According to DFT (PBEsol), the manganese telluride MnTe₅ (space group #10) has an E_form of 0.01 eV per atom.
According to mBEEF, the cobalt hafnium zirconium silicide Co₄HfZrSi₄ (space group #65) has an E_form of -0.75 eV per atom.
At the DFT-LDA level, Sc₆Bi₄SeS (space group #12) shows an E_form of -1.17 eV per atom.
According to DFT (PBEsol), the titanium cobalt silicide Ti₄CoSi (space group #97) has an E_form of -0.47 eV per atom.
At the MACE-MPA-0+D3(BJ) (machine-learned potential) level, K₃NaSe₄O₁₀ (space group #6) shows an E_form of -1.34 eV per atom.
According to r2SCAN+rVV10, intermetallic HfNb₂ (space group #189) (remark: doubtful: it includes the strain energy of another functional's geometry) has an E_form of 0.27 eV per atom.
According to PET-OMAD-S (machine-learned potential), ordered Cd₀.₂Zn₀.₈Te (space group #44) has an E_form of -0.39 eV per atom.
According to DFT (PBEsol), CuAgHgSnSe₂Te₂ (space group #5) has an E_form of -0.16 eV per atom.
According to OFR2, intermetallic TiAuZnAl (space group #216) has an E_form of -0.28 eV per atom.
At the vdW-DF-cx level, the lanthanum zinc oxide La₂ZnO₂ (space group #139) shows an E_form of -2.40 eV per atom.
According to DFT (PBEsol), MgZnGa4O8 (space group R3m) has an E_form of -2.02 eV per atom.
At the optB88-vdW level, intermetallic ZrAg₂In₄ (space group #123) shows an E_form of -0.11 eV per atom.
At the vdW-DF2 level, Mo2RhAl (space group P4/mmm) shows an E_form of -0.26 eV per atom.
At the LAK level, intermetallic VAuGa (space group #189) (remark: not the ground state; doubtful: it includes the strain energy of another functional's geometry) shows an E_form of -0.09 eV per atom.
At the DFT (r2SCAN) level, the europium cobalt germanide EuCoGe₃ (space group #107) shows an E_form of -0.46 eV per atom.
According to DFT (PBEsol), KSr₂O₆I (space group #148) has an E_form of -1.90 eV per atom.
At the hybrid DFT (HSE06) level, intermetallic HfTaMoRu (space group #99) (remark: doubtful: it includes the strain energy of another functional's geometry) shows an E_form of -0.47 eV per atom.
At the PET-OMat-S+D3(BJ) (machine-learned potential) level, the strontium aluminum selenide SrAl₂Se₄ (space group #97) shows an E_form of -1.24 eV per atom.
According to rev-vdW-DF2, the thallium gallium aluminum arsenide TlGa₃Al₂As₆ (space group #156) (remark: doubtful: it includes the strain energy of another functional's geometry) has an E_form of -0.25 eV per atom.
According to PET-OMat-S (machine-learned potential), intermetallic Ti₂Ru₃ (space group #139) has an E_form of -0.43 eV per atom.
At the r2SCAN+rVV10 level, CdZnAl₃InO₈ (space group #8) shows an E_form of -2.43 eV per atom.
At the optB88-vdW level, intermetallic Ta₅Pt (space group #12) shows an E_form of -0.28 eV per atom.
At the hybrid DFT (HSE06) level, intermetallic Zr₂PdCu (space group #123) shows an E_form of -0.38 eV per atom.
According to hybrid DFT (HSE06), intermetallic Cu₆ZnAl (space group #187) (remark: doubtful: it includes the strain energy of another functional's geometry) has an E_form of -0.12 eV per atom.
At the MACE-MPA-0 (machine-learned potential) level, intermetallic Ta₄Nb₄Ni₃Pd (space group #107) shows an E_form of -0.19 eV per atom.
At the rVV10 level, the niobium rhenium molybdenum selenide NbReMo₂Se₈ (space group #25) shows an E_form of -0.52 eV per atom.
According to hybrid DFT (HSE06), ordered W₀.₅Mo₀.₅Pd₂ (space group #123) (remark: doubtful: it includes the strain energy of another functional's geometry) has an E_form of -0.08 eV per atom.
According to vdW-DF, the lithium copper gallium selenide LiCuGa₂Se₄ (space group #82) has an E_form of -0.74 eV per atom.
At the PET-OMAD-S+D3(BJ) (machine-learned potential) level, Ag₂HgSnS₃Se (space group #8) shows an E_form of -0.24 eV per atom.
At the PET-OMat-S (machine-learned potential) level, Cd₃S₂Te (space group #119) shows an E_form of -0.56 eV per atom.
According to DFT (r2SCAN), ordered In₀.₂₅Ga₀.₇₅N (space group #115) has an E_form of -0.47 eV per atom.
According to DFT (PBEsol), BaSrLa₂Zn₄Si₄ (space group #12) has an E_form of -0.54 eV per atom.